Rb4AsCl [I41/amd, #141] / r2SCAN+rVV10 / distance to the next valence band: 0.00 eV